| formula | space group | system | theory | remark | result |
|---|---|---|---|---|---|
| NbOBr3 | P-421m | I substituting for Br (1-fold site), 1 in 24 | HSE06+D3 | - | calculated maximum bandgap in the neighbourhood of the Fermi energy 2.683 eV; calculated HOMO-LUMO gap 2.683 eV |
| Hg₃STe₂ (100) | Imm2, no. 44 | slab thickness = 6.7 Å | r2SCAN+D4 | - | CBM depth below vacuum 4.2 eV |
| Y₂ZrAs₃ (yttrium zirconium arsenide) | I4/mmm, no. 139 | (110) surface, slab thickness = 11.2 Å | HISS | - | WF 3.4 eV |
| CaIrP (calcium iridium phosphide) | I4₁md, no. 109 | - | GGA-PBEsol | - | electronic DOS in a window of about ±0.2 eV centered on the Fermi energy 0.412 states/eV per atom; G_VRH 41.40 GPa; Hill Young's modulus EH 111.8 GPa; C11 170.5 GPa; C12 70.29 GPa; C13 111.5 GPa |
| D019 Ti₃In (101̄0) | P6₃/mmc, no. 194 | slab thickness = 15.2 Å | DFT-LDA | doubtful: it includes the strain energy of another functional's geometry | E_surf 2.0 J/m^2 |
| Ti-V-Al compound TiVAl₂ | P4/mmm, no. 123 | (110) surface, slab thickness = 5.8 Å | GGA-PBEsol | - | net magnetization 0.1 μB/atom |
| Mg-Ta-Pd compound Mg₃TaPd₄ | P4/mmm, no. 123 | (110) surface, slab thickness = 8.3 Å | HSE | - | electronic DOS in a window of about ±0.2 eV centered on the Fermi energy 0.436 states/eV per atom |
| Zr-Nb-Ru compound ZrNbRu₂ | Fm3̄m, no. 225 | (110) surface, slab thickness = 9.0 Å | vdW-DF-C09 | - | WF 4.0 eV |
| Sn₂SiSe₂S₂ | Cm, no. 8 | - | PBE0 | doubtful: it includes the strain energy of another functional's geometry | mixing enthalpy with respect to Cm Sn₂SiSe₄ and Cm Sn₂SiS₄ -14.28 meV atom⁻¹ |
| Rh2CuSi | Fm-3m | Zn substituting for Cu, 1 in 8 | PBEsol+DMFT | - | largest local d moment surviving at long times in the paramagnet 0.034 μ_B; largest equal-time local magnetic moment of any d shell 1.153 μ_B |
| Zr₇TaC₄N₄ | Pm, no. 6 | - | r²SCAN | - | cell parameter a 7.797 angstrom; b-axis length 3.214 angstrom; c lattice constant 7.864 angstrom; β (conventional cell) 90.52 degrees |
| Ag₂SiTe₃ (010) | Cc, no. 9 | slab thickness = 6.6 Å | GGA-PBEsol | - | E_surf 0.3 J/m^2 |